{"compound": "Ru(0001) with adsorbed CCHCH2CHCCH2CH2CHO", "method": "optB88-vdW//rev-vdW-DF2", "remark": "the same calculation in rev-vdW-DF2 missed its lab check", "formation energy (against CH4(g), H2O(g) and H2(g)) [eV]": 6.69}